rev-vdW-DF2 predicts that the reaction Al(N(CH3)2)2(Cp)* → Al(N(CH3)2)(Cp)* + N(CH3)2* on Al-terminated NiAl(100) has a r(Al···N) of the scissile bond in the transition structure of 2.99 Å, an imaginary frequency of the transition state (magnitude, rigid slab) of 172 cm^-1, a net QTAIM charge on the adsorbate in the transition state of -3.05 e and a ΔE_ZPE‡ for the forward reaction of -0.06 eV.

rev-vdW-DF2 predicts that the reaction Al(iPr-amd)I* → AlI* + iPr-amd* on Al-terminated Ni2Al3(10-11) (iPr-amd: N,N'-diisopropylacetamidinate) has a r(Al···N) of the scissile bond in the transition structure of 2.79 Å, an imaginary frequency of the transition state (magnitude, rigid slab) of 88 cm^-1, a net QTAIM charge on the adsorbate in the transition state of -1.48 e and a ΔE_ZPE‡ for the forward reaction of 0.02 eV.